At the vdW-DF-C09 level, trigonal SrMg2H6 (P-31m) (-2.25% biaxial strain parallel to (11-20)) shows a lowest zone-center optical phonon frequency (negative if imaginary) of -52.16 cm⁻¹.
At the DFT (r2SCAN) level, tetragonal HfTaIn4 (P4/mmm) (-1% biaxial strain parallel to (001)) shows a lowest zone-center optical phonon frequency (negative if imaginary) of 63.40 cm⁻¹.